DFT results

monoclinic ZrO2 (space group P21/c), Ir on Zr's site, charge -2, spin 1/2, about C1 symmetry, nucleus: Zr with 7 O at 2.06 to 2.29 Å and 1 Ir at 2.83 Å, 2.83 Å from the atom with the most spin
functional: HSE06
remark: hardly checked against measurements for such a metal; this charge is never the stable one; the isotropic part lacks core polarization
⁹¹Zr anisotropic hyperfine coupling constant b (A∥ = a + 2b): 0.46 MHz

bixbyite Y$_{2}$O$_{3}$, nearest-neighbor Zr$_\text{Y}$–Zr$_\text{Y}$ pair, charge -1, spin 1/2, on the Y site with 6 O at a mean 2.28 Å and the Y site with 6 O at a mean 2.28 Å, about C1 symmetry, nucleus: Zr with 6 O at 2.16 to 2.26 Å, part of the defect and with the most spin
functional: DD-PBE0 on HSE06 geometries
remark: hardly checked against measurements for such a metal; the orbital term is left out, and may be large; the isotropic part lacks core polarization
⁹¹Zr anisotropic hyperfine coupling constant b (A∥ = a + 2b): -10.5 MHz

HfZrO$_{4}$ (space group Pc), nearest-neighbor Al$_\text{Hf}$–N$_\text{O}$ pair, polar orthorhombic phase, Hf and Zr in alternate (001) planes, charge +1, spin 1/2, on the O site with 2 Hf and 1 Zr at a mean 2.11 Å, about C1 symmetry, nucleus: Zr with 7 O at 2.04 to 2.30 Å, 3.08 Å from the atom with the most spin
functional: DD-PBE0 on HSE06 geometries
remark: the isotropic part lacks core polarization
⁹¹Zr anisotropic hyperfine coupling constant b (A∥ = a + 2b): -2.51 MHz

monoclinic HfO$_{2}$ (space group P2$_{1}$/c), nearest-neighbor Y$_\text{Hf}$–Zr$_\text{Hf}$ pair, charge +1, spin 1, about C1 symmetry, nucleus: Zr with 7 O at 2.00 to 2.27 Å, part of the defect, 3.65 Å from the atom with the most spin
functional: HSE06
remark: the isotropic part lacks core polarization
⁹¹Zr anisotropic hyperfine coupling constant b (A∥ = a + 2b): -0.08 MHz

α-Al$_{2}$O$_{3}$, nearest-neighbor Ca$_\text{Al}$–Zr$_\text{Al}$ pair, charge +2, spin 1, about C1 symmetry, nucleus: Zr with 6 O at 2.00 to 2.10 Å, part of the defect, 5.35 Å from the atom with the most spin
functional: r²SCAN on HSE06 geometries
remark: the isotropic part lacks core polarization; in a test radical the isotropic part was over 25% off the all-electron value
⁹¹Zr anisotropic hyperfine coupling constant b (A∥ = a + 2b): -0.05 MHz

wurtzite AlN (space group P63mc), Zr on Al's site next to Zr on Al's site, charge -1, spin 1/2, about Cs symmetry, nucleus: Zr with 5 N at 2.10 to 2.79 Å, part of the defect, 2.79 Å from the atom with the most spin
functional: HSE06
remark: hardly checked against measurements for such a metal; the orbital term is left out, and may be large; the isotropic part lacks core polarization
⁹¹Zr anisotropic hyperfine coupling constant b (A∥ = a + 2b): -14.2 MHz

hexagonal La2O3 (space group P-3m1), Zr on La's site next to a vacancy of O, charge 0, spin 1/2, on the O site with 4 La at a mean 2.39 Å, about Cs symmetry, nucleus: Zr with 4 O at 2.06 to 2.24 Å, part of the defect and with the most spin
functional: PBEsol on HSE06 geometries
remark: hardly checked against measurements for such a metal; this charge is never the stable one; the isotropic part lacks core polarization
⁹¹Zr anisotropic hyperfine coupling constant b (A∥ = a + 2b): -4.72 MHz

β-Ga$_{2}$O$_{3}$, nearest-neighbor Zn$_\text{Ga}$–Zr$_\text{Ga}$ pair, charge +1, spin 1/2, on the Ga site with 4 O at a mean 1.84 Å and the Ga site with 6 O at a mean 2.00 Å, about C1 symmetry, nucleus: Zr with 6 O at 1.97 to 2.21 Å, part of the defect, 4.67 Å from the atom with the most spin
functional: r²SCAN on HSE06 geometries
remark: the isotropic part lacks core polarization; in a test radical the isotropic part was over 25% off the all-electron value
⁹¹Zr anisotropic hyperfine coupling constant b (A∥ = a + 2b): -0.15 MHz

α-quartz SiO$_{2}$ (space group P3$_{2}$21), nearest-neighbor Zr$_\text{Si}$–Zr$_\text{Si}$ pair, charge -1, spin 1/2, about C1 symmetry, nucleus: Zr with 4 O at 1.97 to 1.99 Å, part of the defect and with the most spin
functional: r²SCAN on HSE06 geometries
remark: hardly checked against measurements for such a metal; a lower, rearranged state exists; the orbital term is left out, and may be large; the isotropic part lacks core polarization; in a test radical the isotropic part was over 25% off the all-electron value
⁹¹Zr anisotropic hyperfine coupling constant b (A∥ = a + 2b): -11.4 MHz

zircon-type ZrSiO$_{4}$, nearest-neighbor F$_\text{O}$–v$_\text{O}$ pair, charge 0, spin 1/2, about Cs symmetry, nucleus: Zr with 6 O at 2.11 to 2.27 Å and 1 F at 2.28 Å, 3.07 Å from the atom with the most spin
functional: DD-PBE0 on HSE06 geometries
remark: hardly checked against measurements for such a metal; this charge is never the stable one; the orbital term is left out, and may be large; the isotropic part lacks core polarization
⁹¹Zr anisotropic hyperfine coupling constant b (A∥ = a + 2b): -11.9 MHz